First-principles data

At the PBE0-D3(BJ) level, the gas-phase reaction Os(PF3)5 → Os(PF3)4 + PF3 shows a Os-P distance to the leaving ligand in the reactant of 2.250 Å, a total Wiberg-Mayer bond order to the leaving ligand of 0.72, a relaxed force constant of the bond that breaks of 252 N/m, a Bader charge on the leaving ligand in the reactant of 0.07 e and an electronic dissociation energy to unrelaxed fragments of 293 kJ/mol.